Calculated properties

1. amorphous In<sub>2</sub>O<sub>3</sub> (a-In<sub>2</sub>O<sub>3</sub>), In atom (neighbours O at 2.08, 2.19, 2.21, 2.23 and 2.48 Å; H at 1.82 Å; nearest metal In at 3.29 Å; 1.82 Å from the defect) at interstitial H (charge -1; as H on metal; nearest metals In at 1.8 Å, In at 2.0 Å, In at 3.1 Å, In at 3.4 Å and In at 3.4 Å): r²SCAN (remark: such values missed their lab check, which had only other elements; a learned potential made the glass; usually not the lowest form at this charge; includes a lasting rearrangement of the glass) quadrupole coupling C_Q of ¹¹⁵In -322 MHz, field-gradient asymmetry η 0.83
2. acid dissociation [Hf(C<sub>6</sub>H<sub>4</sub>O<sub>2</sub>)(OH)<sub>2</sub>(H<sub>2</sub>O)<sub>2</sub>] ⇌ [Hf(C<sub>6</sub>H<sub>4</sub>O<sub>2</sub>)(OH)<sub>3</sub>(H<sub>2</sub>O)]⁻ + H⁺ in water, ligand, in any protonation state: catecholate: PBE0-D3(BJ)/SMD//B3LYP-D4 with no outer waters and a literature proton hydration energy (remark: the same calculation in ωB97M-V/SMD missed its lab check; the method's mean absolute error on like measurements is 4.1 log units) pKa at 25 °C 6.4
3. gaseous Fe(NO)⁻, triplet, anion of: nitrosyliron: ωB97X-D3(BJ) zero-point energy 0.145 eV
4. silicon, substitutional tin, in its lowest form at each charge: HSE06 relaxation volume (charge 0) 11.6 Å³, slope of the formation energy with tensile biaxial strain in the (001) plane (charge 0) -89 meV/%, slope of the formation energy with tensile strain under uniaxial stress along [110] (charge 0) -42 meV/%